{"formula": "CuP2 (copper diphosphide)", "sg": "P21/c, monoclinic", "case": "temperature: 600, bands: hse06, carriers: holes, doping: 19", "xc": "strained cells' levels (r2SCAN, without spin-orbit coupling)", "hole deformation potential [eV]": 2.6}
{"formula": "NiZn2Ga", "sg": "P63/mmc, hexagonal", "xc": "r2SCAN", "total magnetic moment per atom [Bohr magnetons per atom]": 0.00}
{"formula": "AlSbTe", "sg": "Pnma, orthorhombic", "xc": "rev-vdW-DF2", "mean atomic volume [Å^3/atom]": 31.5}
{"formula": "Al3CrZr24N32", "sg": "P-3m1, trigonal", "xc": "r2SCAN", "E_f [eV per atom]": -1.68}
{"formula": "Li2Ca2GaAlN4", "sg": "P21, monoclinic", "xc": "r2SCAN+rVV10", "E_f [eV per atom]": -1.10}
{"formula": "CsCuO", "sg": "I4/mmm, tetragonal", "case": "temperature: 300", "xc": "r2SCAN+U", "c-axis lattice thermal conductivity at 300 K from the Boltzmann transport equation with r2SCAN+U [W/m-K]": 1.34}
{"formula": "Th2AsI2", "sg": "R-3m, rhombohedral", "xc": "LDA", "total magnetic moment per atom [Bohr magnetons per atom]": 0.00}
{"formula": "PdAlSi (110) surface", "sg": "F-43m, cubic", "xc": "r2SCAN", "workfunction [eV]": 4.80}
{"formula": "Sr2AlRhO6 (210) surface", "sg": "Fm-3m, cubic", "xc": "r2SCAN", "surface formation energy [J/m2]": 1.45}
{"formula": "Rh3Zn2Al", "sg": "P4/mmm, tetragonal", "case": "spin-orbit: if heavy", "xc": "phonons alone in r2SCAN, at 300 K", "phonon-limited electrical resistivity at 300 K (r2SCAN, including any spin-orbit correction) [uOhm cm]": 4.15, "electron mean free path λ at 300 K (r2SCAN, with any SOC correction) [nm]": 25.7}
{"formula": "NaMoO2", "sg": "P63/mmc", "case": "temperature: 300", "xc": "Boltzmann equation in PET-OMat, on a structure that the potential relaxed and DFT didn't", "remark": "without scattering by spins", "κph,b (300 K, MLIP + BTE) [W/m-K]": 19.30, "MLIP-based BTE lattice thermal conductivity along c at 300 K [W/m-K]": 2.95}
{"formula": "SrLaTi2O5N", "sg": "Pc, monoclinic", "xc": "HSE06", "calculated band gap [eV]": 2.79}
{"formula": "NaLiB2C2", "sg": "P-3m1", "case": "carriers: holes, per-atom: 0.1", "xc": "r2SCAN", "superconducting Tc at 0.1 holes/atom (r2SCAN) [K]": 49.5, "r2SCAN superconducting transition temperature from anisotropic theory with 0.1 holes per atom [K]": 97.5, "e-ph coupling parameter for 0.1 doped holes per atom using the r²SCAN functional": 1.01, "logarithmic average phonon frequency ω_log at 0.1 holes per atom in r2SCAN [meV]": 58.6}
{"formula": "KIO3 (potassium iodate)", "sg": "R3c, rhombohedral", "xc": "r2SCAN, of the electrons alone, at long wavelengths", "linear birefringence": 0.138, "index of refraction": 1.814, "lab value": "KIO3 (P1): refractive index = 1.8317 (at 589 nm, middle principal value)"}
{"formula": "MoO(OH)", "sg": "P21/m", "xc": "r2SCAN+U", "maximum atomic magnetic moment μ_max [Bohr magnetons]": 1.75, "Js [T]": 0.00}
{"formula": "MgSnAsP", "sg": "I212121, orthorhombic", "xc": "HSE06", "calculated direct band gap [eV]": 1.72}
{"formula": "2H-MoSe2", "sg": "P63/mmc", "xc": "optB86b-vdW", "total magnetic moment per atom [Bohr magnetons per atom]": 0.00}
{"formula": "Ba4CaTiNb2O12", "sg": "R3m, rhombohedral", "xc": "Meep, on r2SCAN with the gap of HSE06", "wire-grid extinction ratio (ER) at λ = 193 nm [dB]": 36.0, "transmission of the wire grid at 193 nm [%]": 27}
{"formula": "Cu7Ge2 (10-11) surface", "sg": "P-62m, hexagonal", "xc": "r2SCAN", "surface formation energy [J/m2]": 0.95}
{"formula": "Sn2P2S6", "sg": "R-3", "xc": "HSE06+D3", "calculated direct band gap [eV]": 2.26, "crystallographic density Dx [g/cm³]": 3.56, "decomposition energy (negative if stable) [meV per atom]": 74, "lab value": "Sn2P2S6 (monoclinic, first modification): density = 3.54 g/cm³"}
{"formula": "Y2Cu2O5", "sg": "Pnma, orthorhombic", "xc": "Boltzmann equation in r2SCAN+U", "remark": "without scattering by spins", "κL,max/κL,min at 300 K from the r²SCAN+U phonon BTE": 1.03, "lattice thermal conductivity along the least conductive direction at 300 K (BTE, r2SCAN+U) [W/m-K]": 6.42, "mean phonon thermal conductivity κph at 300 K calculated using r2SCAN with a Hubbard U correction [W/m-K]": 6.52}
{"formula": "PbLa2O5", "sg": "Pnma", "xc": "HSE06", "calculated band gap [eV]": 3.04}
{"formula": "Sc2HfSe4", "sg": "Cmmm, orthorhombic", "xc": "r2SCAN", "incompressibility [GPa]": 67}
{"formula": "HfIr6InB", "sg": "F-43m", "xc": "Meep, on r2SCAN", "image contrast of the mask's dense lines [%]": 95.6, "two-pitch best-focus delta of the mask [nm]": 5.5}